{"formula": "Rb3Au3As2", "sg": "R-3m", "xc": "PBE", "magnetization M [μB/atom]": 0.00}